SrPtGe3 (I4mm), +2.4% uniaxial strain along [001] by PBEsol -> average DOS within approximately ±0.2 eV of the Fermi level 0.317 states/eV per atom, total energy per atom referenced to zero strain 2.789 meV atom⁻¹, σ$_{uniaxial}$ (tensile > 0) 1.947 GPa
LaCuSn (P63mc), on the lattice of LaAuSn by PBEsol+SOC -> average DOS within approximately ±0.2 eV of the Fermi level 0.183 states/eV per atom
tetragonal Cl2 Mn1 O2 Pb2 (No. 139) by LDA -> average DOS within approximately ±0.2 eV of the Fermi level 0.334 states/eV per atom, electron spin polarization in an energy window around E$_F$ -59.71 %, maximum local spin moment 3.917 μB
rhombohedral S2 V1 (No. 166), -1.6% (0001) biaxial strain by PBEsol+SOC -> average DOS within approximately ±0.2 eV of the Fermi level 0.692 states/eV per atom
FeCr2S4 (C2/m) by PBEsol -> average DOS within approximately ±0.2 eV of the Fermi level 0.657 states/eV per atom
cubic Ru1 Ta1 V1 W1 (No. 216) by PBEsol -> average DOS within approximately ±0.2 eV of the Fermi level 0.789 states/eV per atom, Voigt–Reuss–Hill shear modulus 111.8 GPa, Young's modulus (Voigt–Reuss–Hill average) 294.4 GPa, C11 440.7 GPa, C12 179.6 GPa, C44 100.9 GPa
rhombohedral Co4 Ga3 Mn1 (No. 166), -1.2% (0001) biaxial strain by r2SCAN+rVV10 -> average DOS within approximately ±0.2 eV of the Fermi level 0.522 states/eV per atom, electron spin polarization in an energy window around E$_F$ 32.00 %, maximum local spin moment 3.287 μB, total energy per atom referenced to zero strain 4.434 meV atom⁻¹, mean in-plane normal stress in the tension-positive convention -5.175 GPa
tetragonal Ba1 Ge1 Si1 Zn2 (No. 107) by vdW-DF3-opt2 -> average DOS within approximately ±0.2 eV of the Fermi level 0.210 states/eV per atom
NiCuSb2 (P-3m1) by LDA -> average DOS within approximately ±0.2 eV of the Fermi level 0.385 states/eV per atom, mean Fermi velocity ⟨v$_F$⟩ 7.302 10⁵ m/s
rhombohedral Mo4 Nb2 Ta1 Ti1 (No. 166) by r²SCAN -> average DOS within approximately ±0.2 eV of the Fermi level 0.936 states/eV per atom
cubic Ga1 Mg3 N1 (No. 221) by WC -> average DOS within approximately ±0.2 eV of the Fermi level 0.308 states/eV per atom
Y2NiIn (P4/mmm) by HSE06 -> average DOS within approximately ±0.2 eV of the Fermi level 0.406 states/eV per atom
MgSn5 (P-62m) by LDA (VWN) -> average DOS within approximately ±0.2 eV of the Fermi level 0.521 states/eV per atom
B2 NiMn (No. 221), uniaxially strained by -0.8% along [110] by HSEsol -> average DOS within approximately ±0.2 eV of the Fermi level 0.129 states/eV per atom, electron spin polarization in an energy window around E$_F$ 100 %, maximum local spin moment 4.026 μB, total energy per atom referenced to zero strain 0.435 meV atom⁻¹, σ$_{uniaxial}$ (tensile > 0) -1.697 GPa
cubic Cu1 Mo1 Nb1 Ti1 (No. 216), -1% (001) biaxial strain by optB88-vdW -> average DOS within approximately ±0.2 eV of the Fermi level 0.982 states/eV per atom, mean Fermi velocity ⟨v$_F$⟩ 3.381 10⁵ m/s, total energy per atom referenced to zero strain 1.401 meV atom⁻¹, mean in-plane normal stress in the tension-positive convention -1.425 GPa
cubic Mg1 Nb1 Zn2 (No. 225) by HSE06 -> average DOS within approximately ±0.2 eV of the Fermi level 0.697 states/eV per atom, mean Fermi velocity ⟨v$_F$⟩ 3.954 10⁵ m/s, C11 88.19 GPa, C12 106.8 GPa, C44 56.34 GPa
tetragonal Ag1 Ba1 In1 Mg2 (No. 107) by vdW-DF -> average DOS within approximately ±0.2 eV of the Fermi level 0.775 states/eV per atom
trigonal C2 La1 N1 Y2 (No. 164) by HSE06 -> average DOS within approximately ±0.2 eV of the Fermi level 0.803 states/eV per atom
TaGe2 (P6222) by r2SCAN-L -> average DOS within approximately ±0.2 eV of the Fermi level 0.370 states/eV per atom
tetragonal Pt3 Ta1 Zn2 (No. 123) by LDA -> average DOS within approximately ±0.2 eV of the Fermi level 0.362 states/eV per atom
trigonal Se4 Sn3 Te2 (No. 156) by optPBE-vdW -> average DOS within approximately ±0.2 eV of the Fermi level 0.293 states/eV per atom
orthorhombic Fe1 Pt4 Rh1 (No. 38), constrained to the FeRhNi$_4$ lattice by r²SCAN -> average DOS within approximately ±0.2 eV of the Fermi level 0.887 states/eV per atom, electron spin polarization in an energy window around E$_F$ 21.18 %, maximum local spin moment 3.061 μB
orthorhombic Co1 Sn4 (No. 68), constrained to the AuSn$_4$ lattice by PBEsol -> average DOS within approximately ±0.2 eV of the Fermi level 0.584 states/eV per atom
trigonal C1 Nb2 (No. 164), biaxially strained by +2.4% in the (10$\bar{1}$0) plane, cell otherwise fixed by LAK -> average DOS within approximately ±0.2 eV of the Fermi level 0.287 states/eV per atom, mean Fermi velocity ⟨v$_F$⟩ 3.728 10⁵ m/s, total energy per atom referenced to zero strain 24.27 meV atom⁻¹, mean in-plane normal stress in the tension-positive convention 10.99 GPa
monoclinic V1 Zn1 (No. 11) by optPBE-vdW -> average DOS within approximately ±0.2 eV of the Fermi level 0.948 states/eV per atom
rhombohedral Ga1 H6 Y1 (No. 166), constrained to the YRhH$_6$ lattice by rSCAN -> average DOS within approximately ±0.2 eV of the Fermi level 0.067 states/eV per atom
B19 VPt by mBEEF -> average DOS within approximately ±0.2 eV of the Fermi level 0.937 states/eV per atom, mean Fermi velocity ⟨v$_F$⟩ 3.368 10⁵ m/s
orthorhombic Nb1 Ru3 Ta1 (No. 63) by rev-vdW-DF2 -> average DOS within approximately ±0.2 eV of the Fermi level 0.671 states/eV per atom
orthorhombic Hf1 N4 V1 Zr2 (No. 47) by LDA -> average DOS within approximately ±0.2 eV of the Fermi level 0.488 states/eV per atom, maximum local spin moment 0.000 μB
orthorhombic B1 In4 Sb5 (No. 44) by optB88-vdW -> average DOS within approximately ±0.2 eV of the Fermi level 0.055 states/eV per atom
cubic Al1 Mg1 Sc1 Y1 (No. 216) by r²SCAN -> average DOS within approximately ±0.2 eV of the Fermi level 0.573 states/eV per atom, mean Fermi velocity ⟨v$_F$⟩ 3.750 10⁵ m/s, Voigt–Reuss–Hill shear modulus 41.63 GPa, Young's modulus (Voigt–Reuss–Hill average) 102.0 GPa, C11 87.07 GPa, C12 49.14 GPa
ZrRhPt (P63/mmc), on the lattice of TiRhPt by revTPSS -> average DOS within approximately ±0.2 eV of the Fermi level 0.536 states/eV per atom